Simulation summary

We ran DFT-r2SCAN on Ir2Si in Pnma and found that its C44 is 123 GPa, its C55 is 124 GPa and its C66 is 173 GPa.
When the Mg-Nb-Zn compound MgNbZn2 in P4/mmm is calculated with DFT-r2SCAN, the C11 is 186 GPa, the C12 is 50.0 GPa, the C13 is 76.5 GPa, the C33 is 117 GPa, the C44 is 105 GPa and the C66 is 36.3 GPa.
We ran DFT-r2SCAN on Zr3Mn4Si4 (zirconium manganese silicide) in Immm and found that its C11 is 240 GPa, its C12 is 78.3 GPa, its C13 is 65.1 GPa, its C22 is 210 GPa, its C23 is 51.1 GPa and its C33 is 286 GPa.
We ran DFT-r2SCAN on BaSnRuO6 in P-31c (remark: elastically unstable) and found that its C11 is 171 GPa, its C12 is 117 GPa, its C13 is 48.7 GPa, its C33 is 88.2 GPa, its C44 is 25.2 GPa and its C15 is 23.4 GPa.
When Y4CP in C2/c is calculated with r2SCAN+rVV10, the C46 is 2.5 GPa.
When the Mn-Ir-Al compound MnIr3Al2 in P-3m1 is calculated with DFT-r2SCAN, the C11 is 424 GPa, the C12 is 163 GPa, the C13 is 139 GPa, the C33 is 438 GPa, the C44 is 125 GPa and the C14 is -23.7 GPa.
When the Ni-Ga-Al compound Ni3Ga2Al2 in R-3m is calculated with DFT-r2SCAN, the C11 is 251 GPa, the C12 is 119 GPa, the C13 is 78.2 GPa, the C33 is 276 GPa, the C44 is 57.4 GPa and the C14 is -20.0 GPa.
We ran DFT-r2SCAN on Zr2O(AsO4)2 in C2/m and found that its C44 is 20.3 GPa, its C55 is 49.8 GPa, its C66 is 28.5 GPa, its C15 is -16.4 GPa, its C25 is 9.8 GPa and its C35 is -31.9 GPa.
We ran DFT-r2SCAN on the Ca-Mn-Al compound CaMnAl11 in C2/m and found that its C11 is 143 GPa, its C12 is 40.3 GPa, its C13 is 47.8 GPa, its C22 is 142 GPa, its C23 is 57.6 GPa and its C33 is 110 GPa.
When W3Mo in Cm is calculated with DFT-r2SCAN, the C46 is 0.0 GPa.
We ran DFT-r2SCAN on Sr2CaF6 in Immm and found that its C44 is 33.1 GPa, its C55 is 44.6 GPa and its C66 is 30.2 GPa.
We ran r2SCAN+rVV10 on C9H8MgN2O6 in Cc and found that its C46 is 3.3 GPa.
We ran DFT-r2SCAN on FePt2Ag in P4/mmm and found that its C11 is 293 GPa, its C12 is 102 GPa, its C13 is 154 GPa, its C33 is 230 GPa, its C44 is 76.9 GPa and its C66 is 43.8 GPa.
We ran r2SCAN+rVV10 on GeSF2 in Pnna and found that its C44 is 18.3 GPa, its C55 is 4.6 GPa and its C66 is 12.3 GPa.
We ran DFT-r2SCAN on Ag3CrO4F in P-43m and found that its C11 is 82.2 GPa, its C12 is 73.5 GPa and its C44 is 8.0 GPa.
We ran DFT-r2SCAN on the Pt-Au-In compound Pt6AuIn in P4/mmm and found that its C11 is 274 GPa, its C12 is 210 GPa, its C13 is 202 GPa, its C33 is 282 GPa, its C44 is 53.2 GPa and its C66 is 73.7 GPa.
We ran DFT-r2SCAN on FePd5Zn4 in P4/mmm and found that its C11 is 214 GPa, its C12 is 101 GPa, its C13 is 149 GPa, its C33 is 192 GPa, its C44 is 87.5 GPa and its C66 is 57.2 GPa.
We ran DFT-r2SCAN on the La-Y-Rh compound LaY2Rh in Pnma and found that its C44 is 11.6 GPa, its C55 is 25.3 GPa and its C66 is 25.4 GPa.
We ran r2SCAN+rVV10 on La3Te2S in C2/m and found that its C11 is 106 GPa, its C12 is 37.6 GPa, its C13 is 53.2 GPa, its C22 is 107 GPa, its C23 is 53.4 GPa and its C33 is 92.0 GPa.
We ran DFT-r2SCAN on V7S8 (vanadium sulfide) in P-1 and found that its C45 is -2.4 GPa, its C46 is -1.2 GPa and its C56 is -5.5 GPa.
We ran r2SCAN+rVV10 on chromium sulfide bromide in Pmmn and found that its C11 is 123 GPa, its C12 is 20.2 GPa, its C13 is 13.9 GPa, its C22 is 151 GPa, its C23 is 14.3 GPa and its C33 is 23.9 GPa.
We ran DFT-r2SCAN on fluorite-type scandium dihydride and found that its C11 is 178 GPa, its C12 is 63.0 GPa and its C44 is 86.5 GPa.
When GdAg2 in I4/mmm is calculated with DFT-r2SCAN, the C11 is 95.8 GPa, the C12 is 66.7 GPa, the C13 is 65.3 GPa, the C33 is 130 GPa, the C44 is 28.2 GPa and the C66 is 58.2 GPa.
We ran DFT-r2SCAN on SmNiGa4 in Cmcm and found that its C44 is 43.0 GPa, its C55 is 70.3 GPa and its C66 is 51.9 GPa.
When the Y-Zr-Au-Zn compound YZrAu4Zn2 in P4/mmm is calculated with DFT-r2SCAN, the C11 is 153 GPa, the C12 is 97.3 GPa, the C13 is 110 GPa, the C33 is 140 GPa, the C44 is 1.9 GPa and the C66 is 9.0 GPa.
We ran DFT-r2SCAN on sinnerite (Cu6As4S9) and found that its C24 is 0.8 GPa, its C25 is 0.2 GPa, its C26 is -9.5 GPa, its C34 is -0.2 GPa, its C35 is -0.4 GPa and its C36 is 9.5 GPa.
We ran DFT-r2SCAN on the Ta-Mo-Ir compound Ta6Mo5Ir in Immm and found that its C44 is 91.5 GPa, its C55 is 143 GPa and its C66 is 92.8 GPa.
We ran r2SCAN+U on PbCoHBP2O9 in P-1 and found that its C24 is 4.1 GPa, its C25 is -2.0 GPa, its C26 is -2.5 GPa, its C34 is -5.6 GPa, its C35 is 3.3 GPa and its C36 is -2.2 GPa.
We ran DFT-r2SCAN on the Fe-Ga compound Fe3Ga in Immm and found that its C44 is 13.3 GPa, its C55 is 143 GPa and its C66 is 133 GPa.
We ran DFT-r2SCAN on TbMnGe (terbium manganese germanide) in Pnma and found that its C44 is 74.2 GPa, its C55 is 54.9 GPa and its C66 is 73.3 GPa.
We ran DFT-r2SCAN on the Ca-In-Ga compound Ca2InGa6 in P-3m1 and found that its C11 is 88.1 GPa, its C12 is 40.1 GPa, its C13 is 36.4 GPa, its C33 is 109 GPa, its C44 is 22.5 GPa and its C14 is -10.9 GPa.
We ran DFT-r2SCAN on Sc4GeTe2S in P2/m and found that its C44 is 62.1 GPa, its C55 is 60.9 GPa, its C66 is 52.4 GPa, its C15 is -16.0 GPa, its C25 is 16.6 GPa and its C35 is 0.5 GPa.